Zn(Me-amd)(C2H5) adsorbed on Ni(111), Me-amd: N,N'-dimethylacetamidinate / rev-vdW-DF2 (remark: some starts fell apart, so it may be short-lived) / longest intra-adsorbate C-N bond length: 1.48 Å
Si-N bond breaking in silicon nitride (modeled by the cluster SiF3-N(SiH3)2) by an aqueous HF/HOAc etchant, extra explicit H2O: 3, etchant: 1 mol/L, preassociated, mechanism: associative, path: alternative to lowest found / r2SCAN-D4/SMD//B3LYP-D4 (remark: this method missed its lab check; ωB97M-V's Si-N barriers are far below those from measured etch rates) / overall free-energy barrier ΔG‡ (25 °C, largest climb from the reactants or any earlier minimum): 34.4 kJ mol⁻¹